Q: What does r2SCAN+rVV10 give for glassy B-Si-O-N (cation ratio B:Si = 50:50, N/(N+O) = 0.15) (remark: a learned potential made the glass; the cells have voids)?
A: The harmonic vibrational heat capacity per unit mass at 100 K is 0.282 J/g·K, the harmonic vibrational heat capacity per unit mass at 150 K is 0.435 J/g·K, the harmonic vibrational heat capacity per unit mass at 200 K is 0.571 J/g·K, the harmonic vibrational heat capacity per unit mass at 250 K is 0.690 J/g·K, the harmonic vibrational heat capacity per unit mass at room temperature is 0.793 J/g·K and the harmonic vibrational heat capacity per unit mass at 400 K is 0.958 J/g·K.

Q: What does DFT (r2SCAN) give for In vacancy in amorphous In2O3 (mean over sites) (remark: the same calculation in HSE06 failed its lab check; a learned potential made the glass)?
A: The double acceptor level (1-/2-) above E$_v$ is 1.23 eV, the triple acceptor level (2-/3-) above E$_v$ is 0.78 eV and the transition level (1-/3-) above E$_v$ is 1.01 eV.

Q: What does r2SCAN+rVV10 give for glassy HfSiYO$_x$ (Hf:Si:Y = 59:23:18) (remark: a learned potential made the glass; this method failed its lab check; its conductivities tend to be low)?
A: The Allen–Feldman (AF) thermal conductivity at room temperature is 0.727 W m⁻¹ K⁻¹ and the heat diffusivity at room temperature is 0.310 mm²/s.

Q: What does r2SCAN+rVV10 give for glassy LaScO (atomic ratio La:Sc:O = 20:20:60) (remark: a learned potential made the glass; this method failed its lab check; its conductivities tend to be low)?
A: The κ$_{AF}$(100 K) is 0.428 W m⁻¹ K⁻¹, the κ$_{AF}$(150 K) is 0.598 W m⁻¹ K⁻¹, the κ$_{AF}$(200 K) is 0.714 W m⁻¹ K⁻¹, the κ$_{AF}$(250 K) is 0.792 W m⁻¹ K⁻¹, the κ$_{AF}$(400 K) is 0.904 W m⁻¹ K⁻¹ and the κ$_{AF}$(500 K) is 0.936 W m⁻¹ K⁻¹.